compound, symmetry, case, functional, remark, result
RbGaPH, No. 156, "neutral H-site vacancy, 36-atom simulation cell", AM05, -, total magnetic moment per cell 0.926 μ_B; largest local spin magnetic moment μ_spin 0.298 μ_B
Ga2AlAs3, No. 146, "substitutional Ge impurity at the Al site (site 1 of 2), 1/8 substitution", N12, -, computed largest energy gap near the Fermi level 0.593 eV; computed gap between the highest occupied and lowest unoccupied levels 0.000 eV
VRu4Ge3, No. 139, -, PBEsol, -, magnetic moment per atom 0.10 μB/atom
MgZr2In, No. 139, -, PBEsol, -, Debye temperature Θ_D from the average sound velocity 290.9 K
HfSbTe, Immm, "(100) surface, 9.6 Å film", PBEsol, -, electron work function 4.24 eV
SiSbSe3, No. 148, -, r2SCAN+D3(BJ)-ATM+SOC, -, computed band gap 0.71 eV
(110) La3NTeSe surface, No. 11, d_slab = 11.4 Å, r2SCAN, -, electronic DOS in a window of about ±0.2 eV centered on the Fermi energy 0.541 states/eV per atom
Li3Ba3SbBi2, P-62m, -, DD-RSH-CAM, -, computed band gap 1.02 eV
RhAuCu14, No. 38, "neutral Cu-site vacancy (site 7 of 7), pure-element reservoirs, 48-atom supercell", r2SCAN, -, energy of formation 1.14 eV
ZrTaC2, No. 166, "substitutional vanadium impurity at the Zr site, 1/8 substitution", BEEF-vdW, doubtful: it includes the strain energy of another functional's geometry, ΔE_sub 1.73 eV
La2RuN3, No. 71, "neutral La-site vacancy, pure-element reservoirs, 30-atom supercell", PET-OMAD-S (machine-learned potential), -, energy of formation 5.97 eV
Ta4W3Mo4, C2/m, "(110) surface, 4.4 Å film", r2SCAN+SOC, doubtful: it includes the strain energy of another functional's geometry, surface energy per unit area 3.12 J/m²